Simulation summary

optB88-vdW//rev-vdW-DF2 run on loss of one Br atom from adsorbed MoO2Br2 to the Mo(321) surface, leaving MoO2Br* and Br*, at a NH precoverage of 12.6 per nm², 1.11 nm² cell (remark: the same calculation in rev-vdW-DF2 missed its lab check on clean surfaces' barriers; the clean surface's value is doubtful) finished: energy of the transition state less that on the clean surface, both relative to the gas = 2.67 eV